Calculated properties

Compound & Case & Method & Remark & Result \\
\hline
SnCl$_4$ adsorbed on OH-terminated amorphous HfO$_2$ (6.7 OH nm⁻²) & non-dissociative adsorption, θ = 0.84 nm⁻² & r²SCAN+rVV10 & one small patch, and a learned potential made the glass & adsorbate net charge from Bader analysis -0.17 e; vacuum level shift ΔE$_{vac}$ due to adsorption 1.36 eV \\
Ir(CH$_3$NC(CH$_3$)NCH$_2$)(CO)$_2$ on Ir(111) & - & rev-vdW-DF2 & - & q$_{ads}$ (Bader) -0.45 e; work function change upon adsorption at one adsorbate per 1.61 nm² -0.70 eV; highest-frequency harmonic mode of the adsorbate 3071 cm^-1 \\
SiH$_4$ on θ = 0.5 ML O (threefold hollows, 2×1) on Mo(110) & non-dissociative adsorption, θ = 0.89 nm⁻² & r²SCAN+rVV10 & at best metastable, as a reacted form is lower in r2SCAN+rVV10 & adsorbate net charge from Bader analysis 0.04 e; ΔΦ -0.47 eV \\
Ni(dmap) adsorbed on Al/Ni-terminated NiAl(110) & dmap: 1-dimethylamino-2-propoxide & rev-vdW-DF2 & - & q$_{ads}$ (Bader) -0.92 e; work function change upon adsorption at one adsorbate per 0.94 nm² -1.47 eV; highest-frequency harmonic mode of the adsorbate 3039 cm^-1 \\
H$_2$S adsorbed on hydroxylated α-Al$_2$O$_3$(1$\bar{1}$02), with 4.1 terminal OH and 4.1 bridging OH per nm² & non-dissociative adsorption, θ = 0.82 nm⁻² & r²SCAN+rVV10 & at best metastable, as a reacted form is lower in r2SCAN+rVV10 & adsorbate net charge from Bader analysis -0.05 e; vacuum level shift ΔE$_{vac}$ due to adsorption -0.08 eV \\
O$_3$ adsorption complex on clean Co(0001) & non-dissociative adsorption, θ = 1.19 nm⁻² & r²SCAN+rVV10 & at best metastable, as a reacted form is lower in r2SCAN+rVV10 & adsorbate net charge from Bader analysis -0.92 e; ΔΦ 0.42 eV; size of the Hirshfeld-partitioned spin moment on the adsorbed species 0.57 μB \\
CH$_2$CNHCH$_2$ adsorbed on the Ni(111) surface & - & rev-vdW-DF2 & - & q$_{ads}$ (Bader) -0.42 e; work function change upon adsorption at one adsorbate per 0.85 nm² -1.07 eV; highest-frequency harmonic mode of the adsorbate 3295 cm^-1 \\
Si(100)-(2×1) with one Cl on each dimer atom and adsorbed C$_2$H$_4$ & non-dissociative adsorption, θ = 0.85 nm⁻² & r²SCAN+rVV10 & at best metastable, as a reacted form is lower in r2SCAN+rVV10 & adsorbate net charge from Bader analysis 0.00 e; vacuum level shift ΔE$_{vac}$ due to adsorption -0.03 eV \\